First-principles data

Calculations on TcTeS in F-43m with r2SCAN+rVV10 yield a heat of formation of -0.60 eV/atom.
Calculations on cubic Nb6RhIn in Pm-3, #200 with DFT-r2SCAN yield a total magnetic moment per atom of 0.00 μB per atom.
Calculations on tetragonal Zn3Al2GeSe8 in P-4, #81 with the study of doping limits (r2SCAN+rVV10, against HSE06's band edges) yield a p-type pinning level E_pin − E_VBM of 0.62 eV, an n-type doping limit (E_CBM − EF) of 0.62 eV and a lesser of the p-type doping limit above EV and the n-type doping limit below EC of 0.62 eV.
With DFT-r2SCAN, we obtain for a (1 1 0) slab of half-Heusler MgCuSb a F adsorption energy (r2SCAN) of -1.92 eV.
Calculations on orthorhombic ZrNbGa4 in Pmc2_1, #26 with DFT-r2SCAN yield a ρ_calc of 7.58 g/cm^3, an E_compound − E_competing phases of 22 meV/atom, a cohesive energy per atom of 4.40 eV/atom and a DOS at the Fermi level of 0.29 per eV per atom.
With DFT-r2SCAN, we obtain for a neutral Cu monovacancy in orthorhombic K2CuVSe4 in Fddd, #70 a vacancy-induced change in total magnetic moment of 0.00 μB.
Calculations on a (01-12) slab of rhombohedral CdSn2As2 in R-3m, #166 with r2SCAN+rVV10 yield a work function Φ of 4.26 eV.
Calculations on rhombohedral CuIn2Al2F15 in R-3c, #167 with DFT-HSE06 yield a computed bandgap of 4.09 eV.
With r2SCAN+rVV10, we obtain for RbLiO in P4/nmm a compression modulus of 32 GPa.
Calculations on a (0 0 1) slab of tetragonal Mg4Au5Hg2 in I4/mmm, #139 with RPBE (remark: relaxed again to a volume 8% larger than its try's) yield an E_ads(Cl) from RPBE of 0.20 eV.
Calculations on a (11-20) slab of hexagonal ZrVZn4 in P6_3mc, #186 with DFT-r2SCAN yield an E_surf of 1.72 J/m2.
With r2SCAN+rVV10, we obtain for monoclinic nickel thiophosphate in C2/m, #12 a ρ_calc of 3.33 g/cm^3, an E_compound − E_competing phases of -63 meV/atom and a cohesive energy per atom of 3.97 eV/atom.